Calculations on SnCsI2Cl (space group P4/mmm, no. 123) with DFT (r2SCAN) yield a total magnetic moment per atom of 0.00 μB per atom.
Calculations on IrCaBaH5 (space group P4mm, no. 99) with DFT (r2SCAN) yield a total magnetic moment per atom of 0.00 μB per atom.